With DFT-PBEsol, we obtain for FeCo2Pd2 (Cm) a density of states within about 0.4 eV of the Fermi energy of 1.126 states/eV per atom, a near-EF spin polarization of -64.07 % and a maximum atom-resolved spin moment of 2.738 μB.
Calculations on V_Pt (q = 0) (next to 8 Mo and 4 W) in ordered W1.5Mo1.5Pt (P-4m2) (32-atom supercell) with MS1 yield a density of states within about 0.4 eV of the Fermi energy of 0.834 states/eV per atom.
Calculations on Ta substituting for Y in Mg3Y3Ir2Zn (P31m) (1 in 9) with DFT (LDA) yield a density of states within about 0.4 eV of the Fermi energy of 0.668 states/eV per atom.
Calculations on RuIrCu2Al8 (P422) with TM yield a density of states within about 0.4 eV of the Fermi energy of 0.435 states/eV per atom.
Calculations on V_Ta (q = 0) (site 2 of 2) in Ta3Mo (Immm) (36-atom supercell) with r2SCAN+SOC yield a density of states within about 0.4 eV of the Fermi energy of 0.924 states/eV per atom.
Calculations on Mn_Ru in RuIr3 (P6_3/mmc) (1/6 substitution) with DFT-PBEsol yield a density of states within about 0.4 eV of the Fermi energy of 1.060 states/eV per atom, a near-EF spin polarization of 4.43 %, a total magnetic moment per cell of 2.128 μB and a maximum atom-resolved spin moment of 2.568 μB.
With BEEF-vdW, we obtain for Ti_Hf in Hf2CoNi (P4/mmm) (1/16 substitution) a density of states within about 0.4 eV of the Fermi energy of 0.995 states/eV per atom.
Calculations on Sb_Au in TiAu4 (C2/m) (1/24 substitution) with DFT (r2SCAN) yield a density of states within about 0.4 eV of the Fermi energy of 0.638 states/eV per atom.
Calculations on Hf substituting for Mn in D019 Mn3Ga (P63/mmc) (1 in 18) with r2SCAN+rVV10 (remark: not the ground state) yield a density of states within about 0.4 eV of the Fermi energy of 0.793 states/eV per atom, a near-EF spin polarization of -45.31 %, a total magnetic moment per cell of 55.95 μB and a maximum atom-resolved spin moment of 3.610 μB.
With optB88-vdW, we obtain for Pb substituting for Sn (next to 6 S) in NbSnS3Se (P3m1) (1 in 6) a density of states within about 0.4 eV of the Fermi energy of 0.381 states/eV per atom.
Calculations on Y substituting for Sc in ScCuIn (P63/mmc) (1 in 12) with DFT-PBEsol yield a density of states within about 0.4 eV of the Fermi energy of 0.696 states/eV per atom.
Calculations on Au_Mg in MgTi2Sn (P4/mmm) (1/8 substitution) with r2SCAN+rVV10 yield a density of states within about 0.4 eV of the Fermi energy of 0.905 states/eV per atom.